Formula & Symmetry & Functional & Formation energy [eV per atom] \\
\hline
copper aluminum disulfide & P3m1, trigonal & r²SCAN+rVV10 & -0.8 \\